When an Al atom (bonded to 3 C, and to O of the surface) of intact adsorbed AlMe3 on (2×1)-reconstructed Si(100) surface with one Si–OH and one Si–H per dimer, all Si–OH on the same side of the row (coverage 0.85 per nm²) is calculated with r2SCAN ΔSCF on r2SCAN+rVV10 geometries (remark: not checked against measurements; at best metastable, as a reacted form is lower), the ΔBE(Al 2p3/2) vs. Al bonded to 3 C in AlMe3(g) is -2.55 eV, the initial-state part of the Al 2p3/2 shift (relative to Al bonded to 3 C in gaseous AlMe3) is -1.04 eV and the final-state (screening) part of the Al 2p3/2 shift (relative to Al bonded to 3 C in gaseous AlMe3) is -1.51 eV.

We ran RPBE ΔSCF on r2SCAN+rVV10 geometries on a surface Al atom (bonded to 6 Ni and 3 Al, and to Cl of the adsorbate; 0.2 Å above the adsorbate-free surface's top heavy atom; one of 4 alike) beside reacted SnCl4 (split into Cl3Sn (on Al and Ni) and Cl (on Al and Ni)) on pristine NiAl(110) (coverage 1.08 per nm²) (remark: its lab check passed, but had no case like this; other products may be lower) and found that its Al 2p3/2 chemical shift referenced to the substrate's own Al 2p3/2 line is 0.37 eV.

When a surface Al atom (bonded to 3 O, and to Cl of the adsorbate; 0.7 Å above the adsorbate-free surface's top heavy atom; one of 2 alike) beside reacted BCl3 (split into BCl2 (on Al and O) and Cl (on Al)) on pristine (0001) facet of α-phase Al2O3 (coverage 0.73 per nm²) is calculated with HSE06 ΔSCF on r2SCAN+rVV10 geometries (remark: its lab check passed, but had no case like this; other products may be lower), the Al 2p3/2 chemical shift referenced to the substrate's own Al 2p3/2 line is 0.02 eV.

We ran r2SCAN ΔSCF on r2SCAN+rVV10 geometries on a surface Al atom (bonded to 6 Ru and 3 Al, and to Cl of the adsorbate; level with the adsorbate-free surface's top heavy atom; one of 2 alike) beside reacted SiMe2Cl2 (split into C2H6Si (on Ru) and 2 × Cl (on Al and Ru)) on pristine RuAl(110) (coverage 1.00 per nm²) (remark: its lab check passed, but had no case like this; other products may be lower) and found that its Al 2p3/2 chemical shift referenced to the substrate's own Al 2p3/2 line is 0.61 eV, its Al 2p3/2 initial-state shift vs. the substrate line is 0.75 eV and its Al 2p3/2 core-level shift from the substrate line (final-state part only) is -0.14 eV.

When an Al atom (bonded to 3 Cl, and to O of the surface) of intact adsorbed AlCl3 on bare MgO(100) (coverage 0.71 per nm²) is calculated with HSE06 ΔSCF on r2SCAN+rVV10 geometries (remark: not checked against measurements), the aluminum 2p3/2 core-electron binding energy shift (ΔCEBE) from Al bonded to 3 Cl in gaseous AlCl3 is -3.42 eV.

We ran HSE06 ΔSCF on r2SCAN+rVV10 geometries on an Al atom (in AlCl2; bonded to 2 Cl, and to 3 N of the surface) of the adsorbed product of the step N-H* + AlCl3 → N-AlCl2* + HCl on β-Si3N4(0001) surface with 6.0 NH2 and 6.0 NH groups per nm² (coverage 0.67 per nm²) (remark: not checked against measurements; the product may have lower forms) and found that its aluminum 2p3/2 core-electron binding energy shift (ΔCEBE) from Al bonded to 3 Cl in gaseous AlCl3 is -4.29 eV.

When an Al atom (in CH3Al; bonded to C, and to 3 Si and 3 Co of the surface) of reacted AlHMe2 (split into CH3Al (on Co and Si), H (on Co and Si) and CH3 (on Si)) on clean Si-Co-Si trilayer-terminated CoSi2(111) (coverage 0.91 per nm²) is calculated with r2SCAN ΔSCF on r2SCAN+rVV10 geometries (remark: not checked against measurements; other products may be lower), the core-level Al 2p3/2 binding-energy shift (relative to Al bonded to H and 2 C in gaseous AlHMe2, after adding the adsorbate-free surface's work function) is -1.87 eV, the initial-state part of the Al 2p3/2 shift (relative to Al bonded to H and 2 C in gaseous AlHMe2, after adding the adsorbate-free surface's work function) is 1.51 eV and the final-state (screening) part of the Al 2p3/2 shift (relative to Al bonded to H and 2 C in gaseous AlHMe2, after adding the adsorbate-free surface's work function) is -3.38 eV.

We ran r2SCAN ΔSCF on r2SCAN+rVV10 geometries on an Al atom (bonded to 3 Cl, and to 3 N of the surface) of intact adsorbed AlCl3 on (0001) face of AlN with three quarters of its outermost aluminum atoms bound to NH2 and the remainder to NH3 (coverage 1.00 per nm²) (remark: not checked against measurements; the slab has an unscreened polarization field) and found that its aluminum 2p3/2 core-electron binding energy shift (ΔCEBE) from Al bonded to 3 Cl in gaseous AlCl3 is -5.01 eV, its initial-state component of the Al 2p3/2 binding energy shift with respect to Al coordinated by 3 Cl atoms in gaseous AlCl3 is -3.53 eV and its core-hole screening part of the Al 2p3/2 CLS relative to Al coordinated to 3 Cl in an isolated AlCl3 molecule is -1.48 eV.